* lithium-doped SnS with a dopant concentration of 10^20.2 cm⁻³, annealed at 275 °C after growth at 600 °C, an anion share of 1 and a hydrogen partial pressure of 10^−2.5 bar: HSE (33% exact exchange) (remark: hydrogen from H2 or its compound with the anion, whichever gives it the lower chemical potential) acceptor ionisation energy 0.00139 eV
* Tl primary knock-on atom in InSb strained by −0.9%: PBEsol Born-Oppenheimer dynamics with relativistic knock-on kinematics threshold electron energy E$_{th}$ for atomic displacement 379 keV
* wurtzite magnesium monosulfide: DFT (r2SCAN) magnetic moment per atom 0.00 μ_B/atom
* TiP$_{2}$S$_{6}$ (space group Fdd2, orthorhombic): hybrid DFT (HSE06) computed band gap 2.27 eV
* PtPb3 (space group P63/mcm): DFT (r2SCAN) mean atomic volume 27.2 Å3/atom
* PbPtS$_{2}$ (space group P4bm, tetragonal): DFT (r2SCAN) formation energy from the elements -0.50 eV/atom
* CaRuIrSi$_{2}$ (space group I$\bar{4}$m2, tetragonal): DFT (r2SCAN) magnetic moment per atom 0.00 μ_B/atom
* IrGa3 (space group Cmcm), (010) surface: learned potential, on a structure that it relaxed and DFT didn't H adsorption energy from a machine-learned potential (structure relaxed with the same potential) -0.31 eV, O adsorption energy from a machine-learned potential (structure relaxed with the same potential) -0.85 eV, MLIP adsorption energy difference (H minus O) at MLIP-optimized geometries 0.54 eV
* K$_{2}$La$_{2}$Ti$_{3}$O$_{10}$ (space group I4/mmm, tetragonal): DFT (r2SCAN) area-averaged γ of the equilibrium crystal shape (ECS) 0.47 J/m^2, surface area fraction of the dominant form on the equilibrium crystal shape 70 %, flatness of the Wulff polyhedron 4.21, elongation of the Wulff shape 1, equilibrium morphology sphericity 0.65, 5 nm particle formation energy -3.249 eV/atom
* Cu(111) (ε = +2%, T = 400 °C, p = 100 Pa): VASP (RPBE) energy of the most favorable exchange with the second layer 0.00 eV, ΔE‡(O + H) 1.05 eV, log10 of the time to clean the surface in seconds -1.49
* PbZnF6 (space group R-3): hybrid DFT (HSE06) computed minimum direct band gap 4.09 eV
* Ca$_{2}$GdTaO$_{6}$ (space group P2$_{1}$/c, monoclinic): DFT (r2SCAN) formation energy from the elements -3.42 eV/atom
* Li$_{3}$TcO$_{5}$ (space group C2/m, monoclinic): hybrid DFT (HSE06) computed minimum direct band gap 2.83 eV
* SrCd$_{2}$Br$_{6}$ (space group C2/m, monoclinic): rev-vdW-DF2 magnetic moment per atom 0.00 μ_B/atom
* CuScS$_{2}$ (space group P3m1, trigonal), spin polarisation off: r²SCAN+rVV10 density 4.00 g cm⁻³, atomization energy per atom 5.13 eV/atom
* ordered AlTe$_{0.5}$Se$_{0.5}$ (space group P2$_{1}$/m, monoclinic): hybrid DFT (HSE06) computed minimum direct band gap 1.90 eV